ZrSiO4 (I41/amd), Zn on Si's site | r2SCAN (remark: the spin is unsure; this charge state isn't settled) | Zn site-projected magnetic moment inside the PAW augmentation sphere, defect charge 0 0.26 Bohr magnetons